{"compound": "amorphous InGaZnO4 (cooled at 3 K/ps)", "system": "O atom (bonded to 1 In and 2 Ga; 1.84 Å from the defect) at interstitial H (charge +1; as a hydroxyl; nearest metals Ga at 2.3 Å, Ga at 2.4 Å, In at 2.6 Å, Ga at 3.0 Å and Ga at 3.0 Å)", "method": "HSE06 on r2SCAN geometries", "remark": "such values missed their lab check; a learned potential made the glass", "oxygen-17 quadrupolar coupling C_Q [MHz]": 5.21}
{"compound": "a-InZnO (In:Zn = 1:3)", "system": "O atom (bonded to 2 In and 2 Zn; 2.81 Å from the defect) at an O vacancy holding two H (charge +2; as one H on metal and a hydroxyl; the missing O was bonded to 2 In and 2 Zn; nearest metals Zn at 1.8 Å, Zn at 2.3 Å, In at 2.5 Å, In at 2.6 Å and Zn at 2.8 Å)", "method": "LAK on r2SCAN geometries", "remark": "such values missed their lab check; a learned potential made the glass; the sign means little, as η is near 1", "oxygen-17 quadrupolar coupling C_Q [MHz]": -3.22}
{"compound": "a-InZnO (In:Zn = 1:1)", "system": "O atom (bonded to 3 In; 3.32 Å from the defect) at an O vacancy holding two H (charge 0; as two H on metals; the missing O was bonded to 4 In; nearest metals In at 2.1 Å, In at 2.1 Å, In at 2.3 Å, In at 2.5 Å and In at 3.5 Å)", "method": "r2SCAN", "remark": "such values missed their lab check; a learned potential made the glass; includes a lasting rearrangement of the glass", "oxygen-17 quadrupolar coupling C_Q [MHz]": 5.11, "ηQ": 0.12}
{"compound": "a-GaZnO (Ga:Zn = 2:1)", "system": "O atom (bonded to 3 Ga at 1.86 to 2.02 Å), pristine structure from quench run 2", "method": "r2SCAN", "remark": "such values missed their lab check; a learned potential made the glass", "oxygen-17 quadrupolar coupling C_Q [MHz]": 3.67, "ηQ": 0.85}
{"compound": "amorphous InGaZnO_x (In/Ga/Zn molar ratio 3/2/1)", "system": "O atom (bonded to 1 In and 2 Ga; 3.90 Å from the defect) at interstitial H (charge -1; as H on metal; nearest metals Ga at 1.8 Å, In at 2.0 Å, Zn at 2.4 Å, In at 2.5 Å and Ga at 2.8 Å)", "method": "LAK on r2SCAN geometries", "remark": "such values missed their lab check; a learned potential made the glass; usually not the lowest form at this charge; includes a lasting rearrangement of the glass", "oxygen-17 quadrupolar coupling C_Q [MHz]": 3.27}
{"compound": "amorphous Ga2O3", "system": "O atom (bonded to 3 Ga; 3.34 Å from the defect) at interstitial H (charge -1; as a hydroxyl; nearest metals Ga at 2.6 Å, Ga at 2.6 Å, Ga at 2.8 Å, Ga at 2.8 Å and Ga at 2.9 Å)", "method": "r2SCAN", "remark": "such values missed their lab check; a learned potential made the glass; metals trap two of the electrons, and in HSE06 such forms are almost never as stable as charge +1", "oxygen-17 quadrupolar coupling C_Q [MHz]": 4.52, "ηQ": 0.86}
{"compound": "amorphous InGaZnO_x (In/Ga/Zn molar ratio 2/1/1)", "system": "O atom (bonded to 2 In and 1 Ga; 3.79 Å from the defect) at an O vacancy holding one H (charge +1; as H on metal; the missing O was bonded to 4 In; nearest metals In at 2.0 Å, In at 2.3 Å, In at 2.5 Å, In at 2.7 Å and In at 3.6 Å)", "method": "HSE06 on r2SCAN geometries", "remark": "such values missed their lab check; a learned potential made the glass", "oxygen-17 quadrupolar coupling C_Q [MHz]": 3.85}
{"compound": "amorphous InGaZnO_x (In/Ga/Zn molar ratio 3/1/1)", "system": "O atom (bonded to 2 In and 1 Zn; 2.73 Å from the defect) at an O vacancy holding two H (charge +2; as one H on metal and a hydroxyl; the missing O was bonded to 2 In and 2 Zn; nearest metals In at 2.0 Å, Zn at 2.2 Å, In at 2.4 Å, Zn at 2.7 Å and Zn at 3.1 Å)", "method": "HSE06 on r2SCAN geometries", "remark": "such values missed their lab check; a learned potential made the glass", "oxygen-17 quadrupolar coupling C_Q [MHz]": -3.11}
{"compound": "amorphous InGaZnO_x (In/Ga/Zn molar ratio 1/1/4)", "system": "O atom (bonded to 1 In, 1 Ga and 2 Zn; 2.78 Å from the defect) at an O vacancy (charge +2; the missing O was bonded to 1 In and 3 Zn; nearest metals In at 2.0 Å, Zn at 2.4 Å, Zn at 2.4 Å, Zn at 2.5 Å and Zn at 3.1 Å)", "method": "LAK on r2SCAN geometries", "remark": "such values missed their lab check; a learned potential made the glass", "oxygen-17 quadrupolar coupling C_Q [MHz]": 3.39}
{"compound": "amorphous InGaZnO_x (In/Ga/Zn molar ratio 5/1/3)", "system": "O atom (bonded to 2 In and 2 Zn; 3.21 Å from the defect) at an O vacancy (charge +2; the missing O was bonded to 3 In; nearest metals In at 2.1 Å, In at 2.4 Å, In at 2.5 Å, Ga at 3.1 Å and Zn at 3.5 Å)", "method": "r2SCAN", "remark": "such values missed their lab check; a learned potential made the glass", "oxygen-17 quadrupolar coupling C_Q [MHz]": -2.52, "ηQ": 0.89}
{"compound": "amorphous In-Ga-Zn oxide (In:Ga:Zn = 1:2:1)", "system": "O atom (neighbours Ga at 1.86 Å (which has 5 O), Zn at 1.95 Å (4 O), In at 2.08 Å (5 O); 3.62 Å from the defect) at an O vacancy holding one H (charge -1; as H on metal; the missing O was bonded to 1 In, 2 Ga and 1 Zn; nearest metals Zn at 1.8 Å, In at 2.2 Å, Ga at 2.4 Å, Ga at 3.1 Å and Zn at 3.4 Å)", "method": "LAK on r2SCAN geometries", "remark": "such values missed their lab check; a learned potential made the glass; it may ionize in a larger cell; metals trap two of the electrons, and in HSE06 such forms are almost never as stable as charge +1", "oxygen-17 quadrupolar coupling C_Q [MHz]": 3.86, "ηQ": 0.24}
{"compound": "a-InGaO (In:Ga = 1:1)", "system": "O atom (bonded to 3 In at 2.06 to 2.12 Å), pristine structure from quench run 1", "method": "r2SCAN with semicore states", "remark": "such values missed their lab check; a learned potential made the glass", "oxygen-17 quadrupolar coupling C_Q [MHz]": 4.55}
{"compound": "a-GaZnO (Ga:Zn = 1:1)", "system": "O atom (bonded to 3 Ga at 1.86 to 1.89 Å), pristine structure from quench run 1", "method": "LAK on r2SCAN geometries", "remark": "such values missed their lab check; a learned potential made the glass", "oxygen-17 quadrupolar coupling C_Q [MHz]": 4.97}
{"compound": "amorphous InGaZnO_x (In/Ga/Zn molar ratio 3/1/2)", "system": "O atom (bonded to 2 In and 1 Zn; 3.45 Å from the defect) at an O vacancy holding one H (charge -1; as H on metal; the missing O was bonded to 2 In and 2 Zn; nearest metals In at 1.3 Å, In at 1.7 Å, In at 2.8 Å, Zn at 3.8 Å and Ga at 3.8 Å)", "method": "LAK on r2SCAN geometries", "remark": "such values missed their lab check; a learned potential made the glass; metals trap two of the electrons, and in HSE06 such forms are almost never as stable as charge +1", "oxygen-17 quadrupolar coupling C_Q [MHz]": 2.49}
{"compound": "amorphous InGaZnO_x (In/Ga/Zn molar ratio 1/4/1)", "system": "O atom (neighbours Ga at 1.83 Å (which has 4 O), Zn at 1.95 Å (4 O), Ga at 1.96 Å (3 O); 2.96 Å from the defect) at an O vacancy holding one H (charge -1; as H on metal; the missing O was bonded to 1 In and 2 Ga; nearest metals Ga at 1.5 Å, In at 1.6 Å, Ga at 2.3 Å, Ga at 3.3 Å and Zn at 3.6 Å)", "method": "r2SCAN", "remark": "such values missed their lab check; a learned potential made the glass; metals trap two of the electrons, and in HSE06 such forms are almost never as stable as charge +1", "oxygen-17 quadrupolar coupling C_Q [MHz]": 6.23, "ηQ": 0.50}
{"compound": "amorphous InGaZnO_x (In/Ga/Zn molar ratio 2/2/1)", "system": "O atom (bonded to 1 In, 1 Ga and 1 Zn at 1.82 to 2.09 Å), pristine structure from quench run 5", "method": "r2SCAN with semicore states", "remark": "such values missed their lab check; a learned potential made the glass", "oxygen-17 quadrupolar coupling C_Q [MHz]": 5.10}